When N on O's site next to N on O's site in wurtzite ZnO in P63mc (in its lowest form at each charge) is calculated with r2SCAN (remark: the pair may not be bound; not checked against measurements), the min eig(P_ij), elastic dipole tensor, q = -2, E_F − E_VBM = 0 (positive for expansion) is 0.3 eV, the median eigenvalue of P_ij for q = -2 and E_F = E_v (positive = lattice expansion) is 1.1 eV and the largest principal value of the elastic dipole tensor in charge state -2 with the Fermi level at the VBM (positive for lattice expansion) is 1.8 eV.
When the point defect Na_i in alpha-quartz silica (minimum-energy configuration at every charge state) is calculated with HSE06 (remark: not checked against measurements), the min eig(P_ij), elastic dipole tensor, q = +1, E_F − E_VBM = 0 (positive for expansion) is 0.0 eV, the median eigenvalue of P_ij for q = +1 and E_F = E_v (positive = lattice expansion) is 1.0 eV and the largest principal value of the elastic dipole tensor in charge state +1 with the Fermi level at the VBM (positive for lattice expansion) is 6.6 eV.
We ran r2SCAN on the point defect N_i in wurtzite gallium nitride in P6_3mc (minimum-energy configuration at every charge state) (remark: not checked against measurements) and found that its min eig(P_ij), elastic dipole tensor, q = -1, E_F − E_VBM = 0 (positive for expansion) is 10.6 eV, its median eigenvalue of P_ij for q = -1 and E_F = E_v (positive = lattice expansion) is 12.3 eV and its largest principal value of the elastic dipole tensor in charge state -1 with the Fermi level at the VBM (positive for lattice expansion) is 22.9 eV.
We ran r2SCAN on the point defect Ag_i in wurtzite aluminum nitride (in the most stable geometry along its diffusion pathway) (remark: not checked against measurements) and found that its min eig(P_ij), elastic dipole tensor, q = +1, E_F − E_VBM = 0 (positive for expansion) is 17.1 eV, its median eigenvalue of P_ij for q = +1 and E_F = E_v (positive = lattice expansion) is 18.7 eV and its largest principal value of the elastic dipole tensor in charge state +1 with the Fermi level at the VBM (positive for lattice expansion) is 32.1 eV.